DFT results

compound, symmetry, case, functional, remark, result, measured
CdCu2Sm2, P4/mbm, -, "r2SCAN, for the best-conducting or the mean polarisation", above a zero of ε1 at 2.71 eV that is too damped to count, lowest plasmon energy ħω_p (highest-conductivity or averaged polarization) 12.22 eV, -
Mg2TaN3, Cmc21, -, r2SCAN+rVV10, -, volume per atom 13 A^3/atom, -
o-Cu5CsS3, -, -, an optimally tuned hybrid (PBE-based), -, tuned fraction of short-range exact exchange 23.9 %; Wannier spread Ω of the orbital used for tuning 0.59 Å², -
Ag2MgSiS4, I-42m, -, r2SCAN+rVV10, -, volume per atom 21 A^3/atom, -
Lu11Ge10, I4/mmm, -, r²SCAN, -, intermediate principal plasma energy normalized to the largest 1; flat-surface solar absorptance 49 %; visible light transmittance of a film 10 nm thick 23 %; −ε′/ε″ (633 nm) 0.00; optical reflectivity at a wavelength of 633 nm 50 %; variation of reflectance R with polarisation at 633 nm 4 points, -
Ta2AlO6, P4_2/mnm, "gap: HSE06, wavelength: 589, thickness: 500", r²SCAN, -, calculated Kane energy at the minimum direct band gap 0.08 eV, -
Sn3RbAs3, Pnma, -, a fit to the RPA's screening (on r2SCAN's bands), -, range-separation parameter μ 1.12 Å⁻¹, -
InPd2Ca2, C2/c, -, r²SCAN, -, ρ 5.90 g/cm³; signed distance to the hull of all other phases (positive above) -34 meV/atom; cohesive energy (E_coh) 3.72 eV per atom; DOS(EF) 0.28 per eV per atom, -
CdAs2O6, P-31m, -, "full matrix elements in PBEsol, on HSE06's bands", -, electron mobility calculated with full electron–phonon matrix elements 160 cm2/V·s, -
PdRhNb6, P4/mmm, -, r²SCAN, -, intermediate principal plasma energy normalized to the largest 1; flat-surface solar absorptance 30 %; visible light transmittance of a film 10 nm thick 9 %; −ε′/ε″ (633 nm) 0.37; optical reflectivity at a wavelength of 633 nm 74 %; variation of reflectance R with polarisation at 633 nm 0 points, -
ZnCdMg2Se4, I-42m, -, HSE, -, calculated band-gap energy 2.7 eV, -
Ni2Re, Immm, -, r²SCAN, -, ρ 14.30 g/cm³; signed distance to the hull of all other phases (positive above) 61 meV/atom; cohesive energy (E_coh) 5.54 eV per atom; DOS(EF) 0.41 per eV per atom, -
(011)-oriented YBaLiTe3 surface, Cmcm, -, r²SCAN, -, γ_surf 0.3 J/m², -
InZn2AgSe4, I-42m, -, r²SCAN, -, ρ 5.50 g/cm³; signed distance to the hull of all other phases (positive above) 16 meV/atom; cohesive energy (E_coh) 2.97 eV per atom, -
In5CuSe4S4, P-42m, -, "derived from AMSET without the carriers' screening of phonons (r2SCAN's bands fitted to HSE06's, with spin-orbit coupling), and from the phonons' Boltzmann equation (r2SCAN)", -, peak n-type ZT at 600 K with the lattice thermal conductivity scaled from 300 K 0.12, -
HfTa4B6, Cmmm, -, "r2SCAN, for the best-conducting or the mean polarisation", above a zero of ε1 at 2.38 eV that is too damped to count, lowest plasmon energy ħω_p (highest-conductivity or averaged polarization) 23.00 eV, -
Mo3W2Si3, Ibam, -, "r2SCAN, from the optical spectrum", -, free-carrier plasma energy 3.48 eV, -
(001)-oriented NbNa2F7 surface, C2/c, -, r²SCAN, -, IP 9.4 eV, -
Al2Ge2O7, C2/c, -, HSE, -, "lattice thermal conductivity κa at 300 K (Boltzmann transport, HSE06 hybrid functional) 12.70 W m-1 K-1; lattice thermal conductivity along the b axis at 300 K from the Boltzmann transport equation with HSE06 12.90 W m-1 K-1; lattice thermal conductivity along the c axis at 300 K (BTE, HSE06) 12.32 W m-1 K-1; phonon MFP at 50% of cumulative κL at 300 K from the HSE06 Boltzmann transport equation 115.0 nm; directionally averaged lattice thermal conductivity κL of the isotopically pure crystal at 300 K from the HSE06 phonon BTE 12.88 W m-1 K-1; relative contribution of four-phonon processes to the scattering of heat-carrying modes at 300 K, from the Boltzmann transport equation with HSE06 9.6 %", -
Sn2Cu2La, P4/nmm, -, r²SCAN, -, magnetization M 0.0 μB/atom, -
IrHf3, I-42m, -, "r2SCAN+rVV10, from the Fermi surface", -, average plasma frequency ωp 1.82 eV, -
ZnGaSnSb3, I-42d, -, r2SCAN+rVV10, -, shear modulus μ 29 GPa; Young modulus 74 GPa, -
Ga2Si2O7, C2/c, "temperature: 300, grain: 20", HSE, -, "directionally averaged lattice thermal conductivity κL of the isotopically pure crystal at 300 K from the HSE06 phonon BTE 13.30 W m-1 K-1; relative contribution of four-phonon processes to the scattering of heat-carrying modes at 300 K, from the Boltzmann transport equation with HSE06 8.8 %; phonon MFP at 50% of cumulative κL at 300 K from the HSE06 Boltzmann transport equation 118.7 nm", -
NiZr4P, P4/mcc, -, r2SCAN with the coupling to phonons, -, "r2SCAN electronic specific heat coefficient γ, including any spin-orbit correction 18.07 mJ/(mol K²)", -
calcite-type GaBO3, R-3c, -, r²SCAN, -, electronic contribution to the dielectric constant from r2SCAN 3.46, -
(001)-oriented monoclinic Sr2SiO4 surface, -, -, r²SCAN, -, γ_surf 0.9 J/m², -
FeB2O4, P-1, -, r2SCAN+U, -, maximum on-site magnetic moment 3.48 μ_B; magnetic polarization J 0.00 T; energy by which FM order is favored over the best competing order -14 meV per magnetic atom, -
GaPtGe, F-43m, -, r²SCAN, -, shear modulus μ 22 GPa; Young modulus 61 GPa, -
cubic La2O3, Ia-3, -, HSE, -, calculated smallest valence-to-conduction band separation at the same k-point 5.09 eV, "La2O3 (C-form, Ia-3): optical gap 5.6 eV (film, onset of strong absorption, UV absorption edge)"
ScCuSrTe3, Cmcm, -, r²SCAN, -, electronic contribution to the dielectric constant from r2SCAN 9.69, -
Y5GaTe4, I4/m, -, r2SCAN+rVV10, -, volume per atom 28 A^3/atom, -
Sb16Se21S3, P-1, -, HSE06+D3, -, calculated band-gap energy 1.4 eV, -